Simulation summary

DFT-PBEsol gives CoHf2 [I4/mcm, tetragonal] a density of states within about 0.4 eV of the Fermi level of 1.028 states/eV per atom and a highest zone-centre vibration of the computed cell of 239.3 cm⁻¹.